First-principles data

Y2BiO2 (space group I4/mmm, tetragonal), +1.5% biaxial strain in the (001) plane, other dimensions held by PBEsol -> lowest zone-centre optic mode frequency (negative when imaginary) 55.38 1/cm
Pb2CGe (space group P-4m2) by PBEsol+SOC (remark: doubtful: it includes the strain energy of another functional's geometry) -> ΔH_f 1.0 eV atom⁻¹